DFT results

We ran r²SCAN on a Ga atom (bonded to 4 O; 3.97 Å from the defect) at an O vacancy (charge +2; the missing O was bonded to 2 Ga; nearest metals Ga at 2.5 Å, Ga at 2.9 Å, Ga at 3.2 Å, Ga at 3.4 Å and Ga at 3.6 Å) in Ga2O3 (amorphous) (remark: such values missed their lab check; a learned potential made the glass; includes a lasting rearrangement of the glass) and found that its ⁷¹Ga NMR quadrupolar coupling parameter C_Q is -12.0 MHz and its quadrupole asymmetry parameter η is 0.85.
We ran r²SCAN on a Ga atom (bonded to 5 O at 1.88 to 1.98 Å) in a-InGaO (In:Ga = 1:5) (defect-free, quenched sample 5) (remark: such values missed their lab check; a learned potential made the glass) and found that its ⁷¹Ga NMR quadrupolar coupling parameter C_Q is 22.6 MHz and its quadrupole asymmetry parameter η is 0.47.